DFT results

r2SCAN run on praseodymium monosilicide [Pnma] finished: praseodymium 5d density of states at the Fermi energy per eV per praseodymium atom = 0.99, silicon 3p density of states at the Fermi energy per eV per silicon atom = 0.20
r2SCAN run on InAgCa4N2 [Amm2] (remark: metallic, and in good metals electrons carry most of the heat) finished: bulk/shear modulus ratio = 1.93, speed of longitudinal sound waves = 4.55 km/s, shear wave velocity = 2.52 km/s, average acoustic velocity = 2.81 km/s, θ_Debye = 302 K, amorphous limit of the lattice thermal conductivity = 0.69 W m-1 K-1
r2SCAN run on In3Cu2La3 [C2/m] finished: elastic constant C44 = 31.5 GPa, elastic constant C55 = 15.7 GPa, elastic constant C66 = 31.5 GPa, elastic constant C15 = 6.7 GPa, elastic constant C25 = 3.2 GPa, elastic constant C35 = -13.8 GPa
r2SCAN run on AgRhLa [Cmcm] finished: average Bader charge of La = 1.40 e, average Bader charge of Rh = -1.00 e, average Bader charge of Ag = -0.39 e
HSE06 run on PtMnCuS4 [Imma] finished: theoretical electronic band gap = 0.4 eV
r²SCAN+rVV10 run on demicheleite-(I) (bismuth sulfoiodide) finished: average electron effective mass = 0.41 mₑ
r²SCAN+rVV10 run on PaMnKSe4 [P21/m] finished: magnetic moment per atom = 0.0 μ_B/atom
r2SCAN run on magnesium tetraphosphide [P21/c] finished: nearest-neighbour P–P distance = 2.18 Å, shortest Mg–P distance = 2.62 Å
r²SCAN+U shifted to the HSE06 gap run on CoLi6F8 [Fm-3m] finished: optical absorption edge at 10 μm⁻¹ (direct transitions only) = 9.37 eV, optical absorption coefficient for vertical transitions at a wavelength of 589 nm = 0.00 per μm, photovoltaic efficiency limit of a 0.5 μm film from direct optical transitions = 0.0 %
r2SCAN run on KIn3Cr2O14H6 [R-3m] finished: electron DOS mass mde = 14 mₑ, 300 K effective density of conduction-band states NC = 1.3e+21 cm^-3, ΔE to next CB = 0.00 eV, hole effective mass = 1.2 mₑ, hole DOS effective mass = 2.1 mₑ, NV (300 K) = 7.7e+19 cm^-3
r²SCAN + SOC run on CsLiLa2Se4 [Cmcm] finished: r2SCAN gap with SOC = 2.03 eV
r2SCAN run on GaTi2Si [Amm2] finished: silicon 3p occupation number per atom = 3.0, normalized first moment of the occupied Si 3p projected density of states about EF = -3.39 eV
r²SCAN+rVV10 run on C10H13ClN2O4S [C2/m] finished: energy above the convex hull = 241 meV/atom, crystal binding energy relative to isolated atoms = 4.62 eV per atom, mass density = 1.56 g/cm^3
HSE06 run on manganese molybdate [Cmcm] finished: magnitude of the largest Mn magnetic moment within atomic spheres = 4.20 μ_B
r²SCAN+rVV10 run on C11H12ClFN2O2 [P-1] finished: shortest H–N distance = 1.01 Å, shortest C–H distance = 1.08 Å, shortest C–O distance = 1.22 Å, shortest C–F distance = 1.35 Å, shortest C–N distance = 1.35 Å, nearest-neighbour C–C distance = 1.38 Å
r²SCAN+rVV10 run on Ba6GeO2 [C2/m] (remark: elastically unstable) finished: elastic constant C44 = -2.2 GPa, elastic constant C55 = 9.3 GPa, elastic constant C66 = 18.4 GPa, elastic constant C15 = -1.7 GPa, elastic constant C25 = -0.8 GPa, elastic constant C35 = 4.6 GPa